amorphous InGaZnO4 (cooled at 3 K/ps), O atom (neighbours Ga at 1.78 Å (which has 4 O), Zn at 2.02 Å (4 O), In at 2.18 Å (5 O); 2.22 Å from the defect) at an O vacancy (charge +2; the missing O was bonded to 2 In and 1 Ga; nearest metals In at 2.5 Å, In at 2.6 Å, Ga at 2.6 Å, Ga at 3.2 Å and Zn at 3.2 Å), 1 eV broadening, energy scale calibrated to ZnO's measured peak | LAK with a full core hole on r2SCAN geometries (remark: such values missed their lab check; a learned potential made the glass) | oxygen K-edge XAS onset (0.25 Mb cross-section threshold): 531.46 eV | E_centroid (O K-edge XAS, 528–548 eV): 538.42 eV | O K-edge XANES peak energy (peak 1 of 3): 533.9 eV | O K-edge absorption peak energy (2nd of 3 peaks): 536.6 eV | E_peak (O K-edge absorption, peak 3 of 3): 538.3 eV
N on O's site in amorphous In-Zn oxide (In:Zn = 1:3), at an O site originally bonded to Zn at 1.96 Å, Zn at 1.96 Å, Zn at 2.00 Å, Zn at 2.05 Å | HISS (remark: a learned potential made the glass; not checked against measurements, and a related check on crystals missed; one site in one model) | O-vacancy filling reaction energy vs. ½N2 (q_empty = 0, q_filled = -1, E_F at CBM, favorable below zero): -0.64 eV | O-vacancy filling reaction energy vs. ½N2 (q_empty = +2, q_filled = -1, E_F at CBM, favorable below zero): -1.28 eV
polar Pca2₁ phase of Hf0.5Zr0.5O2 with 6.25 cat.% Ge and 6.25 cat.% Ti, stress-free, one quasi-random Hf14Zr14Ge2Ti2O64 cell | r²SCAN (remark: not checked against measurements) | cell parameter a: 5.318 Å | cell parameter b: 5.004 Å | cell length c: 5.057 Å
Si(100)(2×1)-H (one H atop each dimer atom) with 6.8 Br per nm² substituted for H, reaction H(surface) + HBr(g) → Br(surface) + H2(g), 1.18 nm² cell | RPBE//r2SCAN+rVV10 (remark: r2SCAN+rVV10 missed its lab check on metals) | avg. reaction energy, zero to current coverage: -0.56 eV | mean energy change of the reaction on going from 5.1 nm⁻² to this coverage: -0.40 eV
CH3CH2CH3(a) → CH3CH2CH2(a) + H(a) on HfN(100)-Hf/N | RPBE//rev-vdW-DF2 (remark: not checked against measurements; the program warned about an electronic state) | reaction energy with each species adsorbed separately: -0.19 eV
alpha-Al2O3 (R-3c), Cl migration by the vacancy mechanism, path: the lowest for long-range travel within one plane, on O's site, paired with a vacancy of O, charge +1 | HSE (remark: a rival form or path lies close; not checked against measurements) | ΔV_m (> 0 if the migration barrier rises under compression): 4.9 Å3 | biaxial strain sensitivity of the activation energy for migration, (001) plane, tension positive: -186 meV/% | lower limit over orientations of the slope of hopping barrier versus tensile strain, uniaxial loading along [100]: -115 meV/% | (∂E_m/∂ε)_max over orientations, uniaxial stress along [100], tension positive: -38 meV/%
Gd-substituted wurtzite GaN (8.33% cation-site substitution), (0001) film at +1% biaxial strain, one quasi-random Ga44Gd4N48 cell | r²SCAN (remark: not checked against measurements) | cell parameter a: 3.275 Å | cell length c: 5.199 Å
gas-phase reaction Sn(vinyl)4 → Sn(vinyl)3 + vinyl | ωB97M(2)//PBE0-D3(BJ) (remark: not checked against measurements) | BDE_298: 325.4 kJ/mol
oxygen vacancy in amorphous In–Zn–O (In:Zn = 1:1) | HISS (remark: a learned potential made the glass; not checked against measurements; only 8 of 28 sites gave a value; in r2SCAN it would probably ionise first at most sites; a larger cell would probably lower r2SCAN's barrier at most sites) | standard deviation across sites of the minimum activation energy for a single vacancy jump, in the 0 charge state: 0.55 eV
the aqueous cleavage of the Si-O bond of SiF3-OSiH3 (a cluster model of SiO2) by two HF, 3 further explicit waters, etchant at 1 mol/L, its parts already together, associative path | ωB97M-V/C-PCM//B3LYP-D4 (remark: this method missed its lab check) | Gibbs energy ΔG of the post-reactive complex relative to the reactants at infinite separation (25 °C): 13.8 kJ/mol
indium zinc oxide (amorphous, 1 In per 5 Zn), O atom (bonded to 3 In and 1 Zn; 3.80 Å from the defect) at interstitial H (charge +1; as a hydroxyl; nearest metals Zn at 2.4 Å, Zn at 2.5 Å, Zn at 2.6 Å, Zn at 2.6 Å and Zn at 2.7 Å) | LAK on r2SCAN geometries (remark: such values missed their lab check; a learned potential made the glass; includes a lasting rearrangement of the glass; the sign means little, as η is near 1) | ¹⁷O NMR quadrupolar coupling parameter C_Q: -2.39 MHz
clean GaAs(111)A-2×2, neutral Si atom on Ga's site, 1.66 nm² cell | r2SCAN+rVV10 | Bader charge of the Si atom (in the top atomic layer): 0.71 e | Bader charge of the Si atom (in the third atomic layer): 1.10 e | Bader charge of the Si atom (in the fifth atomic layer): 1.21 e
bare Si0.5Ge0.5(100) in the p(2×2) buckled-dimer reconstruction, O atom (bonded to C, and to Si of the surface) of intact adsorbed acetic acid, coverage 0.82 per nm² | PBEsol ΔSCF on r2SCAN+rVV10 geometries (remark: not checked against measurements; one random arrangement of the alloy; less sure, as electrons probably drifted into a level that the hole pulls down) | O 1s core-level shift with respect to C-bound O in gaseous AcOH: 0.37 eV
atomic C on the Ir(100) surface, 1.7 C atoms/nm², most stable site | rev-vdW-DF2 (remark: this method missed its lab check on pure metals; the real surface reconstructs, unlike this one) | energy change for decomposition of gaseous CH4 into adsorbed C and 2 H2(g) (negative if energy is released): 0.90 eV
surface reaction CH3CHCH2* → CH2CHCH2* + H* on the Si-terminated IrSi(011) surface (axes b < a < c) | RPBE//rev-vdW-DF2 | barrier height from the adsorbed reactant to the transition state: 0.56 eV | apparent activation barrier, referenced to the gas-phase reactant: 0.32 eV
OH-terminated amorphous Ta2O5 (4.7 OH nm⁻²), tricarbonyl(trimethylenemethane)ruthenium adsorbed on a full inhibitor layer of trimethoxy(propyl)silane (bound by Si(nPr)(OMe)3 + H* → SiC5H13O2* + CH4O; 1.6 per nm²), less one molecule per cell,, 1.27 nm² cell | optB88-vdW//r2SCAN+rVV10 (remark: not checked against measurements; one patch of a glass that a learned potential made; the slab has a lower form) | E_ads of the molecule (negative = bound): -0.82 eV
Si32P4O74 model of phosphosilicate glass with one phosphorus atom per eight silicon atoms, reaction P-O + H2 → P-H + H-O of one molecule with one P-O bond, at one 1.55 Å bond picked as typical, with the attacked P bonded to 4 O, and the leaving O to 1 P and 1 Si at an angle of 145° to the bond | rev-vdW-DF2 on r2SCAN+rVV10 geometries (remark: the same calculation in r2SCAN+rVV10 missed its lab check on reaction energies; the glass is a bond-switching model) | ΔE_rxn (vs. free molecule + empty glass, negative = favourable): 0.42 eV
gas-phase dissociative electron attachment e⁻ + GeF4(PMe3) → GeF3(PMe3) + F⁻ | r2SCAN-D4//ωB97X-D3(BJ) (remark: not checked against measurements) | thermochemical threshold at 0 K: 1.84 eV
GaN(0001) with 0.75 ML NH2 and 0.25 ML NH3 together capping every top Ga atom, surface N atom (bonded to 4 Ga; 2.6 Å below the surface's top heavy atom; one of 12 alike) | PBEsol ΔSCF on r2SCAN+rVV10 geometries (remark: its lab check passed, but had no case like this; the slab has an unscreened polarization field) | N 1s binding energy (referenced to the vacuum level, calibrated to one measured line): 401.14 eV
amorphous Si3N4, surface groups: 4.3 NH2/nm² + 4.3 NH/nm², BCl3 adsorbed, 1.16 nm² cell | r2SCAN+rVV10 (remark: not checked against measurements; includes a surface proton's move; one patch of a glass that a learned potential made; the slab has a lower form) | E_ads of the molecule (negative = bound): -1.83 eV
wurtzite AlN (P6_3mc), interstitial Al, charge 0, spin 1/2, about Cs symmetry, nucleus: Al with 4 N at 1.89 to 2.12 Å and 1 Al at 2.48 Å, 3.0 Å from the atom with the most spin, mean of 2 alike | PBEsol on HSE06 geometries (remark: the isotropic part lacks core polarization) | isotropic component of the aluminum-27 hyperfine interaction: 33.4 MHz | ²⁷Al dipolar hyperfine coupling b (A_∥ = a_iso + 2b): 7.42 MHz
wurtzite CoO(0001) with 5.7 bridging OH per nm² (a model of cobalt's native oxide), tricarbonyl(trimethylenemethane)ruthenium adsorbed, 1.40 nm² cell, gas at 10 Pa | transition-state theory on r2SCAN+rVV10 (remark: not checked against measurements) | log₁₀ of the equilibrium fractional surface coverage of the undissociated molecule at 250 °C, reactions excluded: -7.4
gas-phase dissociative ionization e⁻ + tmeda → (CH3)2NCH2CH2N(CH2)CH3 + H⁺ + 2 e⁻, parent molecule: tetramethylethylenediamine | CCSD(T)//ωB97X-D3(BJ) | thermochemical threshold at 0 K: 17.50 eV
gas-phase dissociation LiCp⁺ → Li⁺ + Cp | ωB97M-V//ωB97X-D3(BJ) (remark: not checked against measurements) | D(0 K): 1.46 eV
C2H2(a) → 2 CH(a) over Pt(111) | RPBE//rev-vdW-DF2 (remark: not checked against measurements) | reaction energy with each species adsorbed separately: -0.66 eV
amorphous oxide with a metal composition of In:Ga:Zn = 1:1:2, Zn atom (bonded to 4 O at 1.85 to 2.06 Å), defect-free, quenched sample 2 | r2SCAN with semicore states (remark: such values missed their lab check; a learned potential made the glass; the sign means little, as η is near 1) | nuclear quadrupole coupling constant C_Q of ⁶⁷Zn: -24.4 MHz
amorphous MoO3 with an OH density of 4.1 nm⁻², as a model of native Mo oxide, reaction O-H* + Ru(tmm)(CO)3 → O-Ru(CO)3(tmm·H)* (Ru(tmm)(CO)3 = tricarbonyl(trimethylenemethane)ruthenium) at a full inhibitor layer of (dimethylamino)trimethylsilane (bound by SiMe3(NMe2) + H* → SiC3H9* + C2H7N; 2.7 per nm²), 1.46 nm² cell, gas at 10 Pa | transition-state theory on optB88-vdW//r2SCAN+rVV10 (remark: not checked against measurements; a higher saddle may lie on the way; a surface atom is drawn up, over an unknown barrier; an unconfirmed saddle; one patch of a glass that a learned potential made; the product can fall back, so it assumes a further step that takes 1 s; with estimated vibrations) | log10 of the net rate per site in s⁻¹ at 150 °C, ignoring competing reactions: -12.2 | log10 of the net rate per site in s⁻¹ at 250 °C, ignoring competing reactions: -12.4 | log10 of the net rate per site in s⁻¹ at 350 °C, ignoring competing reactions: -12.6
Ta (Im-3m), interstitial He at the coherent twin boundary on (112), after sliding sideways from the ideal structure | RPBE on r2SCAN geometries (remark: not checked against measurements; may not be converged with the cell's size) | segregation energy at the lowest-energy site in the fault (negative = bound): 0.018 eV
pair of neutral Br and Lu atoms in vacuum, lowest electronic state found, relative to the separate atoms | scalar-relativistic CCSD(T) (remark: not checked against measurements) | interaction potential at an internuclear distance of 0.6 Å: 1555.1 eV | interaction potential at an internuclear distance of 0.7 Å: 860.3 eV | interaction potential at an internuclear distance of 0.8 Å: 509.8 eV | interaction potential at an internuclear distance of 0.9 Å: 317.0 eV | interaction potential at an internuclear distance of 1 Å: 201.2 eV | interaction potential at an internuclear distance of 1.3 Å: 56.92 eV
the gas-phase reaction Al(CH3CH2CH2CH2)(CH3)2 → AlH(CH3)2 + CH3CH2CHCH2 | transition-state theory on ωB97M(2)//PBE0-D3(BJ) with Lindemann falloff (remark: the same calculation in ωB97M-V missed its lab check on main-group rates) | log10 k (s⁻¹) at 300 °C in 100 Pa N2: 1.6
amorphous SiBCN network in which 8% of the atoms are hydrogen (simulation cell Si28B24N54C8H10), reaction Si-C + HBr → Si-Br + H-C of one molecule with one Si-C bond, at one 1.93 Å bond picked for a low transition state, with the attacked Si bonded to 3 N and 1 C, and the leaving C to 2 B and 2 Si at angles of 95°, 112° and 129° to the bond | r2SCAN+rVV10 (remark: this method missed its lab check on reaction energies; the glass is a bond-switching model; this glass's gap and easiest reactions may be those of defects) | ΔE_rxn (vs. free molecule + empty glass, negative = favourable): -0.39 eV
loss of one O atom from adsorbed CH2CHCH(CH2)O to the Mo(110) surface, leaving CH2CHCHCH2* and O* | r2SCAN+rVV10//rev-vdW-DF2 (remark: the same calculation in rev-vdW-DF2 missed its lab check) | barrier height from the adsorbed reactant to the transition state: 0.11 eV